Calculated properties

Compound, System, Functional, Magnetic moment within the GeCl's atomic spheres (at 176.79 fs) [μB], Magnetic moment within the GeCl's atomic spheres (at 227.39 fs) [μB]
"2×1 reconstructed Si0.5Ge0.5(100) surface, each dimer atom bearing one H, with Cl substituted for H at a density of 4.9 per square nanometre", "recoil ejection of GeCl from the surface, kick along the outward normal to the group GeCl as a whole, which has 2 Ge-Ge and 1 Ge-Si bonds to the surface and whose Ge lies 2.06 Å below the highest atom, 1.22 nm² cell at 0 K, one trajectory after a recoil of 7.038 eV", r²SCAN molecular dynamics, 0.00, 0.34